First-principles data

wurtzite ZnTe in P63mc
functional: r2SCAN+rVV10, an upper bound
polar well depth: 222.0 meV per atom

AgZn2GaSe4 in No. 121
functional: r2SCAN, an upper bound
polar well depth: 0.0 meV per atom
polarization switching barrier: 0.0 meV per atom

K2TlGdI6 in No. 146
functional: r2SCAN+rVV10, an upper bound
polar well depth: 37.8 meV per atom
polarization switching barrier: 67.8 meV per atom